hydroxyl-covered MgO(111) bearing 13.1 bridge-bonded OH per nm², Cl atom (bonded to Mo; one of 2 alike) of intact adsorbed MoO2Cl2, θ = 1.09 nm⁻²; r2SCAN+rVV10 (remark: a bond of the surface opens); Cl–Mo bond length: 2.31 Å; height z (z = 0 at the top heavy atom of the adsorbate-free surface): 4.9 Å
amorphous Al2O3 with 7.2 OH per nm², Cl atom (bonded to Mo) of intact adsorbed MoCl5, coverage 0.90 per nm²; r2SCAN+rVV10 (remark: one small patch, and a learned potential made the glass; the surface is metastable, as it has a lower form); Cl–Mo bond length: 2.23 Å; height z (z = 0 at the top heavy atom of the adsorbate-free surface): 2.9 Å
clean m-HfO2(-111), Cl atom (bonded to Mo; 4.0 Å above the adsorbate-free surface's top heavy atom) of intact adsorbed MoOCl4, θ = 0.76 nm⁻²; r2SCAN+rVV10; Cl–Mo bond length: 2.28 Å
Si0.5Ge0.5(100)-(2×1), with one Cl on each dimer atom, surface Cl atom (bonded to Mo of the adsorbate; 0.8 Å below the adsorbate-free surface's top heavy atom) beside reacted MoO2Cl2 (turned into Cl3MoO2 (with Cl from the slab, on Si)), coverage 0.82 per nm²; r2SCAN+rVV10 (remark: one random arrangement of the alloy; other products may be lower); d(Cl–Mo_ads): 2.36 Å